Computed values

Formula	Space group	System	Functional	Remark	Result
phosphosilicate glass (P/Si molar ratio 0.125, simulated as Si32P4O74)	-	reaction P=O + H2 → P(H)-OH of one molecule with one P=O bond, at one 1.46 Å P=O bond of the attacked PO4 unit, selected for low transition-state energy, the doubly bonded O bound to 1 P	PBE0-D3(BJ) on r2SCAN+rVV10 geometries	the glass is a bond-switching model; the highest of 2 saddles	calculated gap of the cell at Γ (at the transition state) 7.11 eV
GaAs	F-43m	Si on As's site at the Ga core of the perfect 60° dislocation, Burgers vector 1/2⟨110⟩, line along ⟨110⟩, glide plane (111), core structure: glide set, with a 5/7 ring and a single period, one defect per 16.0 Å of line	r2SCAN	this method missed its lab check in Si; includes the potential of a charged line, which depends on the cell	binding energy to the dislocation (positive if they attract, Fermi level 0.16 eV above the valence band) 0.36 eV; binding energy to the dislocation (positive if they attract, Fermi level 0.72 eV above the valence band) 0.36 eV
a 5-layer stack of MoSe2 in AbA BcB CaC BcB AbA stacking	-	sites lettered from the bottom, anions in capitals	optB86b-vdW	not checked against measurements; sensitive to the choice of valence shells	spacing between the facing atomic planes of layers 1 and 2 (from the bottom) 3.167 Å; spacing between the facing atomic planes of layers 2 and 3 (from the bottom) 3.167 Å; spacing between the facing atomic planes of layers 3 and 4 (from the bottom) 3.167 Å; spacing between the facing atomic planes of layers 4 and 5 (from the bottom) 3.167 Å
amorphous Ga2O3	-	O atom (bonded to 2 Ga; 2.77 Å from the defect) at an O vacancy holding one H (charge +1; as H on metal; the missing O was bonded to 3 Ga; nearest metals Ga at 1.9 Å, Ga at 2.0 Å, Ga at 2.4 Å, Ga at 2.8 Å and Ga at 3.6 Å)	HSE06 on r2SCAN geometries	such values missed their lab check; a learned potential made the glass; the sign means little, as η is near 1	quadrupole coupling C_Q of ¹⁷O -4.86 MHz
H-decorated N_O defect in the near-interface region of a-Al2O3 on bixbyite In2O3(001)	-	located in bixbyite-type In2O3 at a distance of 2.5 Å from interface 1	HSE06	one site in one model; includes a wider rearrangement of the stack; an unsure charge correction; the passivant doesn't stay bonded at the defect; its depth differs with its charge; not checked against measurements	passivation reaction energy (negative if exothermic) exchanging atoms with H2 molecules (Fermi level at mid-gap of bixbyite In2O3) -1.77 eV
Ni	Fm-3m, cubic	suspended (111)-oriented film, 1.2 nm in thickness,, at 300 K, for charge transport in the [10-1] direction in a slab of 6 atomic planes	RPBE on rescaled PBEsol geometries	not checked against measurements	ballistic conductance per width (Fermi level shifted by -0.2 eV) 24.7 G₀/nm; ballistic conductance per width (Fermi level shifted by -0.1 eV) 24.4 G₀/nm; ballistic conductance per width (Fermi level shifted by +0.1 eV) 25.5 G₀/nm; ballistic conductance per width (Fermi level shifted by +0.2 eV) 23.0 G₀/nm
SiC	P63mc	interstitial B at the threading edge (a-type) dislocation, 4H polytype, Burgers vector 1/3⟨11-20⟩, line along [0001], glide plane (1-100), lowest core structure found, one defect per 10.1 Å of line	HSE06 on r2SCAN geometries	not checked against measurements	most stable charge state (at the core, Fermi level at mid-gap) 0.00 e; most stable charge state (in the bulk, Fermi level at mid-gap) 1 e; transition level above the bulk valence band (+1/0, at the core) 1.42 eV; transition level above the bulk valence band (0/-1, at the core) 1.68 eV; transition level above the bulk valence band (+3/+2, in the bulk) 0.96 eV; transition level above the bulk valence band (+2/+1, in the bulk) 1.50 eV
monolayer of GeS isostructural with SnS	-	at +2% biaxial strain, in a form that is relaxed from a start with the two planes slid opposite ways, and the metals close together between the chalcogens, on the polar form's lattice	r2SCAN+rVV10	not checked against measurements	energy relative to the polar form 35.02 meV per 4-atom cell